Computed values

SiO2(101) surface (α-cristobalite) bearing 4.9 OH/nm² as single silanols, reaction O-H* + SiPh(OMe)3 → O-Si(OMe)3* + C6H6 (first ligand exchange), periodic surface cell, 1.63 nm²
functional: rev-vdW-DF2//r2SCAN+rVV10
remark: r2SCAN+rVV10 missed its lab check on barriers
activation energy from the adsorbed state: 1.60 eV
ETS relative to separated reactants: 0.58 eV
energy barrier of the reverse surface reaction, from adsorbed products: 2.57 eV
overall activation energy, largest rise from any state to a later one, with desorption included: 1.60 eV

Ru(0001) surface with a 1/4 ML p(2×2) oxygen adlayer in hcp hollow sites, surface Ru atom (bonded to O and 9 Ru, and to In of the adsorbate; 1.2 Å below the adsorbate-free surface's top heavy atom; one of 3 alike) beside intact adsorbed InMe3, adsorbed at an areal density of 0.99/nm²
functional: PBEsol ΔSCF on r2SCAN+rVV10 geometries
remark: its lab check passed, but had no case like this; at best metastable, as a reacted form is lower
Ru 3d5/2 core-electron binding energy (CEBE) from EF on a scale anchored to one measured line: 280.06 eV
Ru 3d5/2 chemical shift referenced to the substrate's own Ru 3d5/2 line: 0.07 eV

amorphous InGaZnO4 (cooled at 270 K/ps), O atom (bonded to 1 In, 2 Ga and 1 Zn; 3.75 Å from the defect) at an O vacancy holding two H (charge 0; as two H on metals; the missing O was bonded to 2 In and 2 Ga; nearest metals Ga at 1.8 Å, In at 2.1 Å, Ga at 2.4 Å, In at 2.5 Å and In at 3.6 Å)
functional: LAK on r2SCAN geometries
remark: such values missed their lab check; a learned potential made the glass
C_Q(¹⁷O): -2.61 MHz

[Co(C2H3N3)(H2O)5]³⁺(aq), octahedral, singlet, ligand bound by 1 ring N, protonated at ring N; ligand, in any protonation state: 1,2,4-triazole
functional: B3LYP-D4/C-PCM with 12 explicit outer waters
average Co–N bond distance to the ligand ring: 1.910 angstrom
mean Co–O(aqua) distance: 1.924 angstrom
number of hydrogen bonds donated to outer-sphere water molecules: 10
count of accepted hydrogen bonds from outer-sphere water: 1

H-covered Si(001)-2×1, strained by +3.0% in its plane, reaction PH3(g) + H* → PH2* + H2(g) (exchange with a surface group; the two bonds swap partners) at a surface Si atom, 2.51 nm² cell
functional: transition-state theory on rev-vdW-DF2//r2SCAN+rVV10
remark: not checked against measurements
log10 of the reaction rate per free site in s⁻¹ from the gas at 1 Torr and 400 °C: -10.7
log10 of the reaction rate per free site in s⁻¹ from the gas at 1 Torr and 600 °C: -7.5
log10 of the reaction rate per free site in s⁻¹ from the gas at 1 Torr and 800 °C: -5.4
log10 of the reaction rate per free site in s⁻¹ from the gas at 1 Torr and 1000 °C: -4.0
lg(k/s⁻¹), adsorbed state → TS, at 400 °C: -2.8

Mo(110), with half a layer of O in threefold hollows (2×1), C atom (bonded to O and 2 C) of intact adsorbed acetone, coverage 0.89 per nm²
functional: r2SCAN ΔSCF on r2SCAN+rVV10 geometries
remark: not checked against measurements
core-level C 1s binding-energy shift (relative to C bonded to O and 2 C in gaseous acetone, after adding the adsorbate-free surface's work function): -3.02 eV
initial-state part of the C 1s shift (relative to C bonded to O and 2 C in gaseous acetone, after adding the adsorbate-free surface's work function): 2.45 eV
final-state (screening) part of the C 1s shift (relative to C bonded to O and 2 C in gaseous acetone, after adding the adsorbate-free surface's work function): -5.47 eV

amorphous HfO2 with 6.7 OH per nm², surface Hf atom (bonded to 6 O, and to N of the adsorbate; 3.3 Å below the adsorbate-free surface's top heavy atom) beside intact adsorbed N2H4, coverage 0.84 per nm²
functional: r2SCAN on r2SCAN+rVV10 geometries
remark: one small patch, and a learned potential made the glass
Bader charge on Hf in the ground state: 2.62 e
Bader charge on Hf in the core-hole state, including the charge of the hole: 2.76 e

Si3N4 (amorphous, surface NH2: 4.3 nm⁻², surface NH: 4.3 nm⁻²), etch step (*N)2SiF2 + H2O(g) → (*N)SiF2(OH) + *NH (H2O breaking the Si-N back bond; once the site has reacted with 1 HF; the site also has a dative bond to *NH), at the Si that starts bonded to F at 1.64, F at 1.68, N at 1.86, N at 1.96 and N at 1.97 Å, whose 1.96 Å bond breaks, 1.16 nm² cell
functional: RPBE//r2SCAN+rVV10
remark: r2SCAN+rVV10 missed its lab check on barriers; a barrierless path may exist; a higher saddle may lie on the way; its edge-sharing tetrahedra may be unusually reactive; one patch of a glass that a learned potential made; one site of one small amorphous model; the saddle covers only a later part of the step; the surface is metastable, as it has a lower form
activation energy from the adsorbed state: 1.33 eV
TS energy relative to isolated reactants: 1.11 eV

SnS monolayer (SnS structure type), zigzag-direction strain of +2%, laterally clamped, geometry optimization from a polar state
functional: PBEsol
remark: not checked against measurements; another form is lower than the polar one
in-plane lattice constant along armchair: 4.088 angstrom
zigzag lattice constant: 4.126 angstrom
separation of the two outermost atomic planes: 2.78 angstrom
polar displacement of the metal atoms along the armchair direction: 0.170 angstrom
in-plane 2D electric polarization: 150 pC/m
cation effective charge over the full polar displacement: 4.7 e

aqueous [AsO2(HO2)2(OH)]²⁻, trigonal bipyramidal, singlet, ligand bound by 2 O, protonated at O ×2; ligand, in any protonation state: peroxide
functional: B3LYP-D4/C-PCM with 12 explicit outer waters
remark: a structure keeps a stray imaginary mode
mean coordination bond length ⟨As–O_lig⟩: 1.965 angstrom
As–oxo bond length (avg.): 1.694 angstrom
mean bond length ⟨As–OH⟩: 1.770 angstrom
number of hydrogen bonds donated to outer-sphere water molecules: 2
count of accepted hydrogen bonds from outer-sphere water: 9